anisotropic Eliashberg theory in PBEsol run on Ba2PtAuSb2 in P-6m2 finished: critical temperature within the anisotropic Migdal–Eliashberg formalism = 0.4 K
anisotropic Eliashberg theory in PBEsol run on LiAl3 in P63/mmc finished: critical temperature within the anisotropic Migdal–Eliashberg formalism = 1.3 K
anisotropic Eliashberg theory in PBEsol run on Ba2MgCd3 in R-3m finished: critical temperature within the anisotropic Migdal–Eliashberg formalism = 5.7 K
anisotropic Eliashberg theory in PBEsol run on TiNb10Cu in P4mm finished: critical temperature within the anisotropic Migdal–Eliashberg formalism = 13.6 K